DFT results

amorphous HfO2 with 6.7 OH per nm², band of the Hf-Cl stretch of Cl bonded to Hf (mixed with the antisymmetric Hf-O stretch of OH bonded to two Hf; Hf-O stretch of OH bonded to two Hf; 2 modes per cell) at the reacting site before the step O-H* + O-HfCl3* → (O)2HfCl2* + HCl (earlier: HfCl4 binds at O-H and loses Cl as HCl), 1.2 nm² cell
functional: rev-vdW-DF2
remark: such values missed their lab check in r2SCAN+rVV10; one small patch, and a learned potential made the glass; less sure, as it couples to atoms that were held
harmonic wavenumber (intensity-weighted mean): 362 cm-1

α-cristobalite SiO2(101) with 4.9 single silanols per nm², band of the Hf-N stretch of NH bonded to C and Hf (one mode per cell) at the reacting site after the step O-HfCl3* + MeNH2 → O-HfCl2(NHMe)* + HCl (earlier: HfCl4 binds at O-H and loses Cl as HCl), 1.6 nm² cell
functional: DFT-PBEsol
remark: such values missed their lab check in r2SCAN+rVV10; another conformer than in r2SCAN+rVV10; the product may have lower forms; less sure, as it couples to atoms that were held
harmonic wavenumber: 464 cm-1

β-Si$_3$N$_4$(0001) surface terminated with 6.0 NH$_2$ and 6.0 NH per nm², band of the rock of CH3 bonded to N (mixed with the antisymmetric deformation of CH3 bonded to N; the highest in wavenumber of 3 such; 2 modes per cell) at the reacting site before the step N-Hf(NH2)(NMe2)2* + NH3 → N-Hf(NH2)2(NMe2)* + HNMe2 (earlier: Hf(NMe2)4 binds at N-H and loses NMe2 as HNMe2, then NH3 replaces the grafted group's NMe2 with NH2, releasing HNMe2), in-plane cell area of 1.5 nm²
functional: rev-vdW-DF2
remark: such values missed their lab check in r2SCAN+rVV10
harmonic wavenumber (intensity-weighted mean): 1227 cm-1

amorphous InGaZnO$_4$ surface model (OH coverage = 6.9 nm⁻²), band of the O-H stretch of hydrogen-bonded OH bonded to Ga and Hf (one mode per cell) at the reacting site after the step O-HfCl3* + H2O → O-HfCl2(OH)* + HCl (earlier: HfCl4 binds at O-H and loses Cl as HCl), in-plane cell area of 1.2 nm²
functional: DFT-PBEsol
remark: such values missed their lab check in r2SCAN+rVV10; one small patch, and a learned potential made the glass; other bonds also changed, which the equation doesn't show; the product may have lower forms
harmonic wavenumber: 3200 cm-1

bare (110)-oriented Mo, band of the antisymmetric Mo-O stretch of O bonded to C and three Mo (one mode per cell) at the reacting site before the step OMe* → H2C=O* + H* (earlier: OMe is adsorbed alone), in-plane cell area of 1.1 nm²
functional: DFT-PBEsol
remark: such values missed their lab check in r2SCAN+rVV10
harmonic wavenumber: 321 cm-1

Ru(0001) covered by a quarter monolayer of hcp-hollow O in a (2×2) structure, band of the rock of CH3 bonded to N (mixed with the antisymmetric N-C stretch of CH3 bonded to N; the 2nd highest in wavenumber of 3 such; 2 modes per cell) at the reacting site after the step SiMe3(NMe2) → SiMe3* + NMe2*, in-plane cell area of 1.0 nm²
functional: DFT-PBEsol
remark: such values missed their lab check in r2SCAN+rVV10; the product may have lower forms
harmonic wavenumber (intensity-weighted mean): 1107 cm-1

otherwise bare Si(001)-2×1, band of the antisymmetric Si-H stretch of SiH2 bonded to two Ge (one mode per cell) at the reacting site before the step SiH2* → SiH* + H* (bridging neighbouring atoms of two dimers in one row (Ge and Ge)), in-plane cell area of 2.4 nm²
functional: r²SCAN+rVV10
harmonic wavenumber: 2184 cm-1
anharmonic wavenumber (Morse estimate): 2104 cm-1
harmonic wavenumber with D in place of H: 1580 cm-1

zinc blende SiGe (F$\bar{4}$3m), gallium-oxygen pair ($\mathrm{Ga_{Si}}$–$\mathrm{O_{i}}$), an ordered alloy, charge -1, Cs symmetry, local vibrational mode: the 2nd highest of 3
functional: PBEsol at r²SCAN's lattice
harmonic wavenumber (64-site cell, one k-point): 487 cm-1

bare α-Al2O3(0001), band of the antisymmetric Si-C stretch of CH3 bonded to Si (mixed with the rock of CH3 bonded to Si; the lower in wavenumber of 2 such; one mode per cell) at the reacting site after the step SiMe2(NMe2)2 → SiMe2(NMe2)* + NMe2*, 1.4 nm² cell
functional: r²SCAN+rVV10
remark: such values missed their lab check in r2SCAN+rVV10; other bonds also changed, which the equation doesn't show; the product may have lower forms
harmonic wavenumber: 698 cm-1

4H-SiC(0001) passivated with one OH group per surface silicon, band of the C-H stretch of CH3 bonded to N (one mode per cell) at the reacting site after the step O-H* + Hf(NMe2)4 → O-Hf(NMe2)3* + HNMe2, in-plane cell area of 1.0 nm²
functional: rev-vdW-DF2
remark: an idealized termination; the product may have lower forms
harmonic wavenumber: 3071 cm-1